DFT results

transition-state theory with Eckart tunneling on r2SCAN-D4//ωB97X-D3(BJ) gives the abstraction reaction SiH(CH3)3 + H → Si(CH3)3 + H2 in the gas phase (remark: a lower saddle may exist) a log10 of the rate constant in cm³ molecule⁻¹ s⁻¹ (100 °C, high-pressure limit) of -8.9, a log10 of the rate constant in cm³ molecule⁻¹ s⁻¹ (200 °C, high-pressure limit) of -9.1, a log10 of the rate constant in cm³ molecule⁻¹ s⁻¹ (300 °C, high-pressure limit) of -9.2 and a log10 of the rate constant in cm³ molecule⁻¹ s⁻¹ (400 °C, high-pressure limit) of -9.3. a collision-limit estimate on ωB97M-V//PBE0-D3(BJ) predicts that the gas-phase reaction InMe2(vinyl) → InMe2 + vinyl (remark: not checked against measurements) has a log10 of an upper bound on the high-pressure rate constant in s⁻¹ (200 °C) of -14.6, a log10 of an upper bound on the high-pressure rate constant in s⁻¹ (300 °C) of -8.8 and a log10 of an upper bound on the high-pressure rate constant in s⁻¹ (400 °C) of -4.7. r²SCAN gives the a fault with a vector of about [0 -0.15 0.33], which began as the W-rich antiphase boundary on (0 0 1) with displacement vector 1/3[0 0 1] in C11b WSi2 (remark: not checked against measurements; it slid to another displacement vector as it relaxed) an antiphase boundary energy (at the chemical potential of elemental Si) of 2.411 J/m². RPBE on rescaled r2SCAN geometries gives an extra O atom in amorphous W36Si14N50 (in one cell, at the most stable site, with nearby atoms Si 1.60, Si 1.65, W 2.65 Å away, without zero-point energy) (remark: not checked against measurements; a learned potential made the glass) a solution energy at the most stable site (per atom, from triplet O2 gas) of -3.49 eV.